DFT-PBEsol predicts that a (0001) surface slab of Zn3Ti (thickness ≈ 8 Å, Cd substituted for the outermost Zn) has a net magnetic moment of 0.18 μB/atom. mBEEF predicts that a (10-10)-oriented surface of Al4GaFe7 (P-3m1, No. 164) (film thickness 3.5 Å) has a net magnetic moment of 1.47 μB/atom. PBEsol+SOC predicts that a (100)-oriented surface of AlCo2U2 (P4/mbm, No. 127) (film thickness 3.5 Å) has a net magnetic moment of 0.21 μB/atom. DFT-r2SCAN gives a (100)-oriented surface of Ni2Co7Ir (C2/m, No. 12) (film thickness 12.5 Å) a net magnetic moment of 1.49 μB/atom. optPBE-vdW gives Ni9Ag2AuC3 (P-3m1) a net magnetic moment of 0.13 μB/atom. TASK gives TiHfFeLiO6 (R3, No. 146) a net magnetic moment of 0.50 μB/atom. LDA+SOC gives a (100)-oriented surface of Ir2FeW (I4/mmm, No. 139) (film thickness 3.8 Å) a net magnetic moment of 0.56 μB/atom. DFT-PBEsol predicts that a nanosheet of VZr3S8 (R-3m, No. 166) (layer count 1) has a net magnetic moment of 0.08 μB/atom. r2SCAN+rVV10 predicts that a (10-10)-oriented surface of Ni3Sr2 (P-3m1, No. 164) (film thickness 7.0 Å) has a net magnetic moment of 0.34 μB/atom. DFT (LDA) gives Co3Ni2 (R-3m) a net magnetic moment of 1.20 μB/atom. In the lab, Co0.6Ni0.4 (alloy, Fm-3m) shows a saturation moment per atom of 1.33 μB. DFT-HSE06 predicts that the (100) surface of MoCo3Ni4 (I4/mmm) (6.9 Å film) has a net magnetic moment of 1.16 μB/atom. N12 gives a (101)-oriented surface of Co2RhSc3 (P4/mmm, No. 123) (film thickness 11.8 Å) a net magnetic moment of 0.15 μB/atom. DFT-r2SCAN predicts that a (110)-oriented surface of Ni4Pt4CoFe (P4mm, No. 99) (film thickness 3.8 Å) has a net magnetic moment of 1.10 μB/atom. vdW-DF-cx+U gives a (001) surface slab of ordered LaP0.8As0.2 (~11 Å thick ({110} of the parent cubic lattice), outermost La replaced by Ce) a net magnetic moment of 0.15 μB/atom. DFT-r2SCAN gives the (010) surface of Cr4Fe (C2/m) (8.0 Å film) (remark: doubtful) a net magnetic moment of 0.40 μB/atom. MVS predicts that a (110)-oriented surface of FeN4 (P-1, No. 2) (film thickness 5.3 Å) has a net magnetic moment of 0.67 μB/atom. DFT-HSE06 gives a (110) surface slab of ZnNi4 (~12 Å thick ({210} of the parent cubic lattice), outermost Ni replaced by Cu) a net magnetic moment of 0.48 μB/atom. DFT-HSE06 gives a (100)-oriented surface of NiGdO3 (Pnma, No. 62) (film thickness 10.9 Å) a net magnetic moment of 1.60 μB/atom. DFT-r2SCAN predicts that CoMn3Se4 (P-43m, No. 215) (remark: not the ground state) has a net magnetic moment of 1.94 μB/atom. DFT-HSE06 predicts that a (11-20)-oriented surface of RhTaBaO6 (P312, No. 149) (film thickness 7.9 Å) has a net magnetic moment of 0.07 μB/atom. r2SCAN+rVV10 gives a (100)-oriented surface of NiCs2Br5 (I4mm, No. 107) (film thickness 11.3 Å) a net magnetic moment of 0.12 μB/atom. DFT-PBEsol gives the (110) surface of MgNbCo2 (Fm-3m) (10.6 Å film) a net magnetic moment of 0.00 μB/atom. DFT-r2SCAN predicts that the (11-20) surface of Ir2InO6 (P-31m) (10.2 Å film) (remark: doubtful: the cells may differ in a second way, such as a distortion that only some of them made, so their differences needn't come from the stated change) has a net magnetic moment of 0.11 μB/atom. BEEF-vdW gives a (110) surface slab of Co2Ir3W (~8 Å thick, indexed on the ordered crystal's axes, outermost Co replaced by Cu) a net magnetic moment of 0.30 μB/atom. DFT-r2SCAN gives a (010)-oriented surface of Pt2CoFe (Cm, No. 8) (film thickness 5.4 Å) a net magnetic moment of 1.54 μB/atom. DFT-PBEsol predicts that Al3IrFe2 (P4/mmm, No. 123) has a net magnetic moment of 0.20 μB/atom. vdW-DF predicts that a (0001)-oriented surface of SnPd2Ti2 (R-3m, No. 166) (film thickness 14.2 Å) has a net magnetic moment of 0.18 μB/atom. DFT-r2SCAN gives a (100)-oriented surface of CuPd3Fe (Cmcm, No. 63) (film thickness 3.9 Å) a net magnetic moment of 0.92 μB/atom. DFT-PBEsol predicts that a (110) film of Ta3Pt4 (about 7 Å thick, with Mo for the outermost Ta) has a net magnetic moment of 0.06 μB/atom. DFT-r2SCAN gives FeYGe (I4/mmm, No. 139) a net magnetic moment of 0.47 μB/atom. DFT-PBEsol gives Pt3PdCoFe5 (Pmm2, No. 25) a net magnetic moment of 1.70 μB/atom. DFT (LDA) gives the (110) surface of Mg2Cr2O7 (C2/m) (14.8 Å film) a net magnetic moment of 0.18 μB/atom.